Task: estimate the BLYP result for rock-salt HfN (remark: doubtful: it includes the strain energy of another functional's geometry).
Answer: formation energy -1.81 eV per atom
As measured, HfN (Fm-3m) has a formation enthalpy of -369.4 kJ/mol (NaCl type).